Simulation summary

[OFR2] CoCr2Se4 (C2/m), (001) plane strained biaxially by +3%: total magnetic moment per atom = 1.01 μ_B/atom
[HSE06] FeCo3Au3 (Cm): total magnetic moment per atom = 1.30 μ_B/atom
[PBEsol] RuCo4Ni3 (Pmmm): total magnetic moment per atom = 0.95 μ_B/atom
[PBEsol] Ba2CoAu (R3m): total magnetic moment per atom = 0.14 μ_B/atom